Cu6InSi (Pmm2, #25), neutral vacant Cu site (site 3 of 4), supercell size: 32 atoms
functional: GAM
N(E) within ~0.4 eV of EF: 0.300 states/eV per atom

Au9CuIn2 (P4/mmm), Co substituting for Au (site 4 of 4), 1 in 18
functional: PBEsol
N(E) within ~0.4 eV of EF: 0.415 states/eV per atom
spin polarization near the Fermi level: -19.91 %
largest atomic spin magnetic moment: 1.381 μB